DFT results

* Y3BiO4Se2 (Amm2): revPBE calculated Eg 1.79 eV
* TiPt3Si4 (Pm): PET-MAD-S 1.6 (machine-learned potential) (remark: without LO-TO splitting) highest-frequency Γ mode without LO–TO splitting 395 cm-1
* HfZrNbN3 (P3m1): DFT (r2SCAN) volume 11.4 A^3/atom
* BaSrRuO4 (I4mm), (001)-plane biaxial strain: +2%, cell clamped out of plane: DFT (PBEsol) near-Fermi-level density of states (DOS, window half-width ≈ 0.2 eV) 0.614 states/eV per atom, strain-induced change in total energy 11.71 meV/atom, avg. in-plane stress (+ = tension) 6.413 GPa
* Pb2BiTaO6 (Amm2): DFT (PBEsol) volume 16.6 A^3/atom
* Bi4Te2Se (R-3m): GFN1-xTB (tight binding) C44 70.22 GPa
* rock-salt LaAs: DFT (PBEsol) crystal density 6.216 g/cm^3, mean distance to the closest neighbouring atom 3.057 Å, cell parameter a 6.114 Å, average nearest-neighbor distance at the 6-coordinate La site 3.057 Å; vs measured: a = 6.137 Å (NaCl type)
* rock-salt PbTe (Fm-3m), +1.2% uniaxial strain along [001]: DFT (PBEsol) min. optical phonon freq. at Γ (imag. as negative) 24.17 cm-1